First-principles data

KSbS$_2$ (space group C2/c, no. 15)
functional: r²SCAN+rVV10
magnetic moment: 0.0 μ_B/atom

Mn$_{13}$O$_{16}$(PO$_4$)$_2$ (space group I4$_1$22, no. 98)
functional: hybrid DFT (HSE06)
magnetic moment: 1.4 μ_B/atom

Ni$_3$Fe$_2$GeO$_8$ (space group R-3m, no. 166)
functional: r²SCAN+U
magnetic moment: 0.3 μ_B/atom

Na$_6$CaTi$_7$Te$_{14}$ (space group P-3, no. 147)
functional: DFT (r2SCAN)
remark: the magnetic order is undecided
magnetic moment: 0.3 μ_B/atom

Al3Si (space group Pm-3m)
functional: DFT (r2SCAN)
magnetic moment: 0.0 μ_B/atom

Ruddlesden-Popper Sr$_3$Mo$_2$O$_7$
functional: DFT (r2SCAN)
magnetic moment: 0.0 μ_B/atom

Y$_2$HfSi (space group I4/mmm, no. 139)
functional: DFT (r2SCAN)
magnetic moment: 0.0 μ_B/atom

Cu$_2$MnHfS$_4$ (space group Pm, no. 6)
functional: r²SCAN+rVV10
magnetic moment: 0.0 μ_B/atom

MnCr$_2$VTe$_6$ (space group R-3, no. 148)
functional: SCAN
magnetic moment: 1.2 μ_B/atom

Sr5GeP2 (space group Pnma)
functional: DFT (r2SCAN)
magnetic moment: 0.0 μ_B/atom

PbTiO$_2$ (space group P2/c, no. 13)
functional: r²SCAN+U+rVV10
magnetic moment: 0.0 μ_B/atom

Ta$_3$CoB$_4$ (space group C2/m, no. 12)
functional: DFT (r2SCAN)
magnetic moment: 0.0 μ_B/atom